Calculated properties

Task: estimate the r²SCAN result for GB diffusion of S in the Σ5 (310)[001] symmetric tilt GB of fcc Ir (remark: this method missed its lab check).
Answer: activation energy including any defect formation (along [001]) 1.33 eV, activation energy including any defect formation (along [1-30]) 1.30 eV, activation energy in the easiest direction minus the bulk's -1.42 eV and activation energy in the easiest direction minus the bulk's, plus the segregation energy -3.47 eV

Task: estimate the rev-vdW-DF2//r2SCAN+rVV10 result for the etch step (*O)3Si(CH3) + HF(g) + H2O(g) → (*O)2SiF(CH3) + *OH + H2O(g) (HF breaking the Si-O back bond, with H2O as the proton's relay) on α-cristobalite SiO2(101) with 4.9 Si-CH3 per nm² (1.63 nm² cell) (remark: r2SCAN+rVV10 missed its lab check on barriers).
Answer: activation barrier (from the adsorbed state) 1.36 eV, transition-state energy (relative to the separated reactants) 0.49 eV and reverse barrier (from an intermediate) 0.06 eV

Q: What does LAK on r2SCAN geometries give for an O atom (bonded to 4 In; 2.63 Å from the defect) at an O vacancy holding one H (charge -1; as H on metal; the missing O was bonded to 2 In and 2 Zn; nearest metals Zn at 1.9 Å, In at 2.1 Å, In at 2.3 Å, Zn at 2.7 Å and Zn at 3.2 Å) in a-In-Zn-O (cation ratio In:Zn = 1:2) (remark: such values missed their lab check; a learned potential made the glass; it may ionize in a larger cell; metals trap two of the electrons, and in HSE06 such forms are almost never as stable as charge +1)?
A: The quadrupole coupling C_Q of ¹⁷O is 2.22 MHz.

Task: estimate the r²SCAN result for an O atom (bonded to 2 Ga and 1 Zn; 3.24 Å from the defect) at an O vacancy (charge 0; the missing O was bonded to 2 Ga and 2 Zn; nearest metals Zn at 1.6 Å, Zn at 1.6 Å, Ga at 1.9 Å, Ga at 2.5 Å and Ga at 3.5 Å) in a-Ga-Zn-O (cation ratio Ga:Zn = 2:1) (remark: not checked against measurements; a learned potential made the glass; with the core hole its sign may differ).
Answer: initial-state O 1s binding-energy shift (relative to its element's mean in the defect-free film) -0.37 eV and initial-state O 1s binding-energy shift (relative to the same atom without the defect) 0.13 eV